Simulation summary

Task: estimate the r2SCAN + T-matrix and Boltzmann transport result for interstitial Au in zinc-blende GeSi (F-43m) (ordered model, charge +1, no free-carrier scattering) (remark: this method missed its lab check on dopants that give free carriers; may not be converged in the phonon mesh; the real, disordered material conducts heat much less well; rough, as an atom is too loosely held to be harmonic).
Answer: defect concentration giving ΔκL/κL,0 = −10% at 300 K 5.5e+17 per cm³ and defect concentration giving ΔκL/κL,0 = −50% at 300 K 1.4e+19 per cm³

Task: estimate the r2SCAN+rVV10//rev-vdW-DF2 result for the reaction HCHO* → HCO* + H* on Ir(111) precovered with 1.9 hfac per nm² (1.61 nm² cell, hfac: hexafluoroacetylacetonate) (remark: not checked against measurements).
Answer: reaction energy for separately adsorbed reactants and products -0.62 eV

Task: estimate the HSE06 on r2SCAN geometries result for an O atom (bonded to 2 Ga and 1 Zn at 1.84 to 2.09 Å) in amorphous mixed oxide of indium, gallium and zinc in the atomic proportions 1:3:6 (defect-free, melt-quenched sample 7) (remark: such values missed their lab check; a learned potential made the glass).
Answer: electric quadrupole coupling constant C_Q of the O-17 nucleus 5.85 MHz

Task: estimate the r2SCAN result for In_i near the a-HfO2/a-In3GaZn2O8 interface (0.5 Å into the amorphous HfO2 from interface 1, bonded to 5 O at charge +3, bonded to 5 O + 1 Zn at charge +1, Fermi level at the VBM of amorphous In3GaZn2O8, against tetragonal In) (remark: one site in one model; includes a wider rearrangement of the stack; not converged with the cell's size; not checked against measurements).
Answer: E_form(q = +1) 0.41 eV

Q: What does r2SCAN-D4/SMD//B3LYP-D4 give for Hf-O bond breaking by H3PO4(aq) in HfO2 modeled as a Hf(OH)3-OHf(OH)3 cluster (1 additional explicit water molecule(s), 1 M etchant, pathway starting with coordination of the new group to the metal) (remark: this method missed its lab check; includes the metal's uptake of water; the metal may hold too few waters; forms with a further bridge, which can be much lower, were left out)?
A: The free energy of the pre-reaction complex with respect to the isolated reactants at 25 °C is -55.4 kJ mol⁻¹, the ΔG(INT1) at 25 °C relative to separated reactants (scissile bond intact, incoming non-water ligand coordinated to the metal) is -103.8 kJ mol⁻¹, the free energy of the hydrogen-transfer transition state TS2 with respect to the isolated reactants at 25 °C is -88.3 kJ mol⁻¹, the relative Gibbs energy ΔG of INT2 (bond uncleaved, incoming non-water group bound to the metal, 25 °C, separated reactants as zero) is -99.4 kJ mol⁻¹, the relative Gibbs energy of the third transition state (Hf-O bond formation, 25 °C, separated reactants = 0) is -82.7 kJ mol⁻¹ and the G(INT3) − G(separated reactants) at 25 °C with the bond intact and a new non-water group bound to the metal is -105.3 kJ mol⁻¹.

Q: What does DLPNO-CCSD(T)/CBS//B3LYP-D4 plus ωB97M-V/SMD solvation with no outer waters and a literature proton hydration energy give for H⁺ release from [Hg(NH2OH)(H2O)5]²⁺ yielding [Hg(NH2OH)(OH)(H2O)2]⁺ + 2 H2O in water (ligand, in any protonation state: hydroxylamine) (remark: the same calculation in ωB97M-V/SMD missed its lab check; the method's mean absolute error on like measurements is 4.4 log units)?
A: The acid dissociation constant (pKa) at 25 °C is -5.6.

Task: estimate the HSE06 on r2SCAN geometries result for an O atom (bonded to 2 In and 2 Zn at 1.95 to 2.42 Å) in a-InZnO (In:Zn = 2:1) (defect-free, melt-quenched sample 3) (remark: such values missed their lab check; a learned potential made the glass; the sign means little, as η is near 1).
Answer: electric quadrupole coupling constant C_Q of the O-17 nucleus 1.79 MHz

Task: estimate the optB86b-vdW result for a bilayer of GaSe-type GaInS2 (S-Ga-In-S from the bottom) on SnS2 sliding from AbC AbbA to AbC BccB stacking (stacking sequence read from the bottom up, capital letters denote anions, lattice-matched by strain) (remark: not checked against measurements).
Answer: a 3.696 Å, change in the electrostatic potential step (top vacuum minus bottom vacuum) 8.1 mV, switchable 2D polarization (half the absolute change in out-of-plane dipole moment per unit area) 0.036 pC/m and peak interlayer shear stress (out of AbC AbbA stacking) 378 MPa

Q: What does r2SCAN give for a Ga atom (bonded to 4 O; 2.40 Å from the defect) at interstitial H (charge -1; as a hydroxyl; nearest metals Zn at 2.4 Å, Ga at 2.4 Å, Ga at 2.4 Å, Ga at 2.5 Å and Ga at 2.7 Å) in amorphous mixed oxide of indium, gallium and zinc in the atomic proportions 1:4:1 (remark: such values missed their lab check; a learned potential made the glass; metals trap two of the electrons, and in HSE06 such forms are almost never as stable as charge +1; includes a lasting rearrangement of the glass)?
A: The ⁷¹Ga C_Q is -25.1 MHz and the EFG asymmetry parameter η is 0.82.

Task: estimate the LC-ωPBE-D3(BJ)/SMD//B3LYP-D4 result for the solution-phase reaction H2O + Zr(OH)(OSiH3)3 → SiH3(OH) + Zr(OH)2(OSiH3)2 (solvent: water) (in pure water, 1 M undissociated molecules, continuum solvation only) (remark: checked against only a few measurements).
Answer: Gibbs free energy of reaction at 25 °C 20.7 kJ mol⁻¹

Q: What does r2SCAN+rVV10 give for initially bare rutile TiO2(110), after replacing 5.2 O per nm² by S (1.15 nm² cell) (remark: sensitive to the slab's thickness)?
A: The vacuum level offset between the modified and unmodified surfaces (modified minus unmodified), referenced to the bulk-like region of the slab is 0.50 eV.

Task: estimate the PBE0-D3(BJ)//ωB97X-D3(BJ) result for the reactant complex (RC) of the oxidative addition Ru(CO)4(g) + H2S(g) → RuH(SH)(CO)4(g) (spin multiplicity 1) (remark: not checked against measurements).
Answer: enthalpy relative to the separated reactants at 298 K -72.4 kJ mol⁻¹

Q: What does PBEsol give for SrTiO3 (perovskite, 8 f.u. cell, 6 Pb in place of Sr) (one quasi-random supercell, stress: none, space group: P4mm, pseudocubic axes: a ≤ b ≤ c) (remark: the same calculation in r2SCAN+rVV10 missed its lab check; the cell is polar, so this may be a frozen ferroelectric's response; omits the quantum motion that keeps real SrTiO3 non-polar)?
A: The frequency of the a-polarised soft phonon is 69 cm^-1, the soft-mode wavenumber along b is 69 cm^-1, the c-axis soft-mode frequency is 140 cm^-1, the soft-mode fraction of the ionic dielectric constant along a is 0.33, the fraction of the b-axis ionic permittivity due to the soft mode is 0.33 and the fraction of the c-axis ionic permittivity due to the soft mode is 0.57.

Task: estimate the DD-PBE0 on HSE06 geometries result for Al on Hf's site next to N on O's site in HfO2 (Pca21) (charge +3, spin 1/2, on the O site with 3 Hf at a mean 2.10 Å, about C1 symmetry, nucleus: Hf with 7 O at 2.06 to 2.29 Å, 3.08 Å from the atom with the most spin) (remark: the electron may be partly the host's own; the isotropic part lacks core polarization).
Answer: isotropic component of the ¹⁷⁷Hf hyperfine tensor 20.7 MHz and axial part (A∥ − A_iso)/2 of the ¹⁷⁷Hf hyperfine tensor 2.89 MHz

Q: What does a mean-field microkinetic model on r2SCAN+rVV10//rev-vdW-DF2 (worse than guessing on published processes) give for thermal ALD of CuAl on Al/Cu-terminated η2-CuAl(001) (axes b < c < a) from Cu(acac)2, then Al(CH3)3 (doses: 10 Pa for 2 s then 100 Pa for 10 s, with 5 s purges, acac: acetylacetonate) (remark: this model missed its lab check; growth from the precursor alone may be false; the precursor already loosens a ligand as it lands; the model has no sink for the precursor's carbon, so any that stays limits growth; saturation is unsure, as dense layers rebuild the surface; growth, with solid Al2O3 favoured; the co-reactant alone keeps depositing its own metal; the cycles swing, perhaps falsely, and their mean is taken)?
A: The net Al GPC at 300 °C is 0.69 atoms/nm² and the net Cu GPC at 300 °C is 0.62 atoms/nm².

Q: What does HSE06 (relaxed in HSE06) + transition-state theory with r2SCAN prefactors give for interstitial hydrogen in amorphous indium tin oxide (In:Sn = 9:1) (S4 (153-atom structural model)) (remark: a learned potential made the glass; the activation energy is too high, to judge by measurements on In-Ga-Zn oxides)?
A: The log10 of the defect diffusivity in cm²/s, charge +1, 100 °C is -15.6, the log10 of the defect diffusivity in cm²/s, charge +1, 200 °C is -12.8, the log10 of the defect diffusivity in cm²/s, charge +1, 300 °C is -11.0 and the log10 of the defect diffusivity in cm²/s, charge +1, 400 °C is -9.7.